GGA-PBEsol gives the Al vacancy on Al/Zr-terminated CrB-type ZrAl(001) (ideal cut) (remark: not checked against measurements; this ideal face wouldn't be stable in equilibrium) an effective formation energy E_f,eff at T = 300 °C, referenced to the stoichiometric bulk of 0.65 eV. RPBE predicts that the Ni vacancy on Al-terminated D513 Ni2Al3(10-10) (without reconstruction, thermodynamically most stable termination) (remark: not checked against measurements; its lowest form is Al vacancy plus Al on Ni's site) has an effective formation energy E_f,eff at T = 300 °C, referenced to the stoichiometric bulk of 0.14 eV.